Calculated properties

Within r²SCAN+U, a (100) slab of Ca2MoO4 in #61 (terminated by O over O and Ca2Mo) is found to have a moment within spheres of topmost atoms (Mo) of 0.88 μB. A (001) slab of orthorhombic lanthanum titanium trioxide in #62 (terminated by 2 O over O) was studied in DFT-r2SCAN, where its moment within spheres of topmost atoms (Ti) equals 0.38 μB.